DFT results

crystal & symmetry & theory & median optical excitation energy [eV] \\
\hline
KTaO3 & Pm-3m & HSE06+BSE & 6.163 \\